According to r²SCAN, Li2PbIrO6 (R3) has a hole mass (in the ab plane) of 3.8 m_e and a hole mass (along c) of 2.0 m_e. According to r2SCAN+rVV10, C12H16F4O4 (P-1) has a mean electron mass of 4.50 electron masses. At the r²SCAN level, Sc2Pd2Ag (C2/c) shows a mean Bader basin volume (Sc) of 11.4 Å³, a mean Bader basin volume (Pd) of 22.9 Å³ and a mean Bader basin volume (Ag) of 22.0 Å³. According to r²SCAN, ZrAu (P4/nmm) has a states at Fermi level with spin-orbit coupling of 0.52 per eV per atom. At the r2SCAN+rVV10 level, C18H28F6O6Zn (P-1) shows a mean Bader basin volume (Zn) of 8.6 Å³, a mean Bader basin volume (H) of 6.4 Å³, a mean Bader basin volume (C) of 8.1 Å³, a mean Bader basin volume (O) of 15.1 Å³ and a mean Bader basin volume (F) of 15.3 Å³. According to r2SCAN+U, Tl2MnCr3F12 (R-3m) has a states at Fermi level with spin-orbit coupling of 0.22 per eV per atom. According to HSE, CsRuSe2 (C2/c) has a calculated band gap of 0.97 eV. According to r²SCAN, TiTcIrSn (F-43m) has a nearest neighbours (Tc–Sn) of 2.73 Å, a nearest neighbours (Ti–Ir) of 2.73 Å and a nearest neighbours (Ti–Tc) of 2.73 Å. At the r2SCAN+U+rVV10 level, RbCaMnCl6 (C2) shows an electron density of states mass of 8.3 m_e, an effective density of conduction states at 300 K of 6e+20 per cm³, a distance to the next conduction band of its spin of 4.64 eV, a distance to the conduction bottom of the other spin of 2.61 eV, a hole mass of 16 m_e and a hole density of states mass of 11 m_e. According to r²SCAN, Na3Tb3ZrS8 (R-3m) has an energy of formation of -2.07 eV per atom. According to r2SCAN+rVV10, RbNaZn2Sb2 (P-3m1) has an energy above hull of 3 meV/atom, a cohesive energy of 2.26 eV/atom, a density of 4.65 g/cm³ and a formation energy with spin-orbit coupling of -0.444 eV/atom. At the r²SCAN level, SrScZn2Ga2 (P-3m1) shows a permittivity at 633 nm (ε1) of -0.91 and a permittivity at 633 nm (ε2) of 23. At the r2SCAN+rVV10 level, C24H24O18Yb2 (P-1) shows an elastic constant (C11) of 34.5 GPa, an elastic constant (C12) of 22.0 GPa, an elastic constant (C13) of 31.6 GPa, an elastic constant (C22) of 28.6 GPa, an elastic constant (C23) of 26.3 GPa and an elastic constant (C33) of 106 GPa. At the r²SCAN level, FeCoP (P-62m) shows a volume of 10.7 Å³ per atom. At the r2SCAN shifted to the HSE06 gap level, NaPuMo2O8 (I-4) shows a refractive index at 589 nm (across c) of 2.30 and a refractive index at 589 nm (along c) of 2.23. At the r2SCAN+rVV10 level, C17H20N2O (P1) shows a nearest neighbours (H–N) of 1.01 Å, a nearest neighbours (C–H) of 1.08 Å, a nearest neighbours (C–O) of 1.23 Å, a nearest neighbours (C–N) of 1.35 Å and a nearest neighbours (C–C) of 1.39 Å.